Simulation summary

formula & space group & case & theory & remark & highest-frequency Γ mode without LO–TO splitting [cm-1] \\
\hline
ThTeF2 & Pmmn, orthorhombic & - & Hartree-Fock & without LO-TO splitting & 389 \\
MgHfIrAl & F-43m, cubic & - & DFT-HSE06 & without LO-TO splitting & 335 \\
RaTiO3 & Pm-3m, cubic & in the RaHfO3 lattice & r2SCAN+D3(BJ)-ATM & without LO-TO splitting & 414 \\
NaGeSb & P3m1 & - & DFT-PBEsol & without LO-TO splitting & 222 \\
MgTa2O6 & C2/m, monoclinic & - & MACE-MPA-0 (machine-learned potential) & without LO-TO splitting & 847 \\
LaPt2GaGe & I4mm, tetragonal & - & DFT-PBEsol & without LO-TO splitting & 227 \\
TaV2C3 & P4/nmm & - & DFT-PBEsol & without LO-TO splitting & 730 \\
FeAlGe & P4/nmm, tetragonal & [110], [001] shear strain component = +2.25% & DFT-r2SCAN & without LO-TO splitting & 371 \\
GaBrI2 & C2/m & at 3 GPa & PET-OMAD-S+D3(BJ) (machine-learned potential) & without LO-TO splitting & 291 \\
Pt3Cd & Pm-3m & +1.6% biaxial strain in the (001) plane & DFT-PBEsol & without LO-TO splitting & 192 \\
Zr2TiCo6Sn3 & Immm, orthorhombic & - & PET-OMat-S (machine-learned potential) & without LO-TO splitting & 228 \\
ScCo3Al2 & P4/mmm, tetragonal & - & DFT-HSE06 & without LO-TO splitting & 421 \\